Calculated properties

r2SCAN+U with the RPA's correction predicts that a neutral O vacancy in Ca2CrTaO6 (space group P21/c) has an oxygen vacancy energy E<sub>vac</sub> with the random-phase approximation (RPA) correction of 6.34 eV. r2SCAN with the RPA's correction predicts that a neutral O monovacancy (V<sub>O</sub>) in cubic Ni<sub>2</sub>FeO<sub>4</sub> (space group #227) has an oxygen vacancy energy E<sub>vac</sub> with the random-phase approximation (RPA) correction of 2.69 eV. r2SCAN with the RPA's correction gives a neutral O monovacancy (V<sub>O</sub>) in cubic perovskite BaZrO<sub>3</sub> an oxygen vacancy energy E<sub>vac</sub> with the random-phase approximation (RPA) correction of 7.16 eV. r2SCAN with the RPA's correction gives a neutral O monovacancy (V<sub>O</sub>) in rutile-type RuO<sub>2</sub> an oxygen vacancy energy E<sub>vac</sub> with the random-phase approximation (RPA) correction of 3.79 eV.